Computed values

Compound & Symmetry & Functional & Result & observed \\
\hline
AlAgNa$_2$Sb$_2$ & P$\bar{4}$m2 & GGA-PBEsol & ρ$_{calc}$ 4.80 g/cm³; ΔE vs. competing phases 43 meV atom⁻¹; N(E$_F$) 0.08 per eV per atom & - \\
FePt2SbO8 & Imm2 & r2SCAN+U & ρ$_{calc}$ 8.76 g/cm³; ΔE vs. competing phases 3 meV atom⁻¹ & - \\
mitrofanovite Pt$_3$Te$_4$ & - & vdW-DF-cx & ρ$_{calc}$ 11.15 g/cm³; ΔE vs. competing phases -6 meV atom⁻¹; N(E$_F$) 0.30 per eV per atom & - \\
Bi$_5$AgTe$_2$ & P$\bar{3}$m1 & r2SCAN+rVV10 & ρ$_{calc}$ 8.73 g/cm³; ΔE vs. competing phases 31 meV atom⁻¹; cohesive energy per atom 2.70 eV per atom; N(E$_F$) 0.062 per eV per atom & - \\
VO$_2$F & Cmc2$_1$ & r2SCAN+U & ρ$_{calc}$ 3.16 g/cm³ & - \\
LiGaTe2 & P-3m1 & r2SCAN+rVV10 & ρ$_{calc}$ 4.75 g/cm³; cohesive energy per atom 3.01 eV per atom; N(E$_F$) 0.012 per eV per atom & - \\
SnZnCs$_2$Te$_4$ & Fddd & r2SCAN+rVV10 & ρ$_{calc}$ 4.90 g/cm³; ΔE vs. competing phases 9 meV atom⁻¹; cohesive energy per atom 2.89 eV per atom & - \\
Dy$_6$SbO$_{12}$ & R$\bar{3}$ & r²SCAN & ρ$_{calc}$ 8.32 g/cm³; ΔE vs. competing phases 18 meV atom⁻¹ & - \\
SnInF$_6$ & R$\bar{3}$ & r²SCAN & ρ$_{calc}$ 4.32 g/cm³; ΔE vs. competing phases 121 meV atom⁻¹; cohesive energy per atom 3.95 eV per atom; N(E$_F$) 0.20 per eV per atom & - \\
GaF$_3$ & R$\bar{3}$c & r²SCAN & ρ$_{calc}$ 4.56 g/cm³; cohesive energy per atom 4.27 eV per atom & density 4.47 g/cm³ (298 K), cohesive energy 4.35 eV per atom (heats of formation) \\
VTa$_9$O$_{25}$ & I$\bar{4}$ & r2SCAN+U & ρ$_{calc}$ 7.29 g/cm³; ΔE vs. competing phases -12 meV atom⁻¹ & - \\
TaOF$_3$ & Immm & r2SCAN+rVV10 & ρ$_{calc}$ 6.72 g/cm³; ΔE vs. competing phases 105 meV atom⁻¹; cohesive energy per atom 6.11 eV per atom & - \\
orthorhombic perovskite VLaO$_3$ & - & r2SCAN+U & ρ$_{calc}$ 6.50 g/cm³; ΔE vs. competing phases -62 meV atom⁻¹ & - \\
AgI & F$\bar{4}$3m & r2SCAN+rVV10 & ρ$_{calc}$ 5.63 g/cm³; ΔE vs. competing phases 22 meV atom⁻¹; cohesive energy per atom 2.56 eV per atom & density 5.67 g/cm³ (miersite, calculated from X-ray cell); AgI (phase not stated): cohesive energy 109 kcal/mol (four-coordinate structure) \\
Zr$_7$CeO$_{16}$ & P$\bar{4}$m2 & r²SCAN & ρ$_{calc}$ 4.85 g/cm³; ΔE vs. competing phases 78 meV atom⁻¹; cohesive energy per atom 7.38 eV per atom & - \\
K8Sr4Hg4BiSb3As4 & Pm & r2SCAN+rVV10 & ρ$_{calc}$ 5.26 g/cm³; ΔE vs. competing phases 21 meV atom⁻¹; cohesive energy per atom 2.46 eV per atom & - \\
GaCd$_2$CuS$_4$ & Cm & r²SCAN & ρ$_{calc}$ 4.62 g/cm³; ΔE vs. competing phases 74 meV atom⁻¹; cohesive energy per atom 3.27 eV per atom & - \\
WIn$_2$N$_4$ & Fd$\bar{3}$m & r²SCAN & ρ$_{calc}$ 8.68 g/cm³; ΔE vs. competing phases 93 meV atom⁻¹; cohesive energy per atom 4.73 eV per atom & - \\
Be4SiO6 & C222 & r²SCAN & ρ$_{calc}$ 3.09 g/cm³; ΔE vs. competing phases 89 meV atom⁻¹; cohesive energy per atom 6.27 eV per atom & - \\
Na$_4$MgFe$_3$P$_4$O$_{16}$ & P$\bar{1}$ & r2SCAN+U & ρ$_{calc}$ 3.58 g/cm³; ΔE vs. competing phases 0 meV atom⁻¹ & - \\
ZnCdGe$_2$As$_4$ & I$\bar{4}$ & r2SCAN+rVV10 & ρ$_{calc}$ 5.48 g/cm³; ΔE vs. competing phases 10 meV atom⁻¹; cohesive energy per atom 3.09 eV per atom & - \\
BeZn$_3$HgSe$_5$ & P1 & r2SCAN+rVV10 & ρ$_{calc}$ 5.92 g/cm³; ΔE vs. competing phases 17 meV atom⁻¹; cohesive energy per atom 3.02 eV per atom & - \\
Ba$_8$O$_7$ & Fm$\bar{3}$m & r2SCAN+rVV10 & ρ$_{calc}$ 5.96 g/cm³; ΔE vs. competing phases 45 meV atom⁻¹; cohesive energy per atom 5.11 eV per atom; N(E$_F$) 0.21 per eV per atom & - \\
PtGeO$_4$ & Fdd2 & r²SCAN & ρ$_{calc}$ 9.09 g/cm³; ΔE vs. competing phases 1 meV atom⁻¹; cohesive energy per atom 4.71 eV per atom & - \\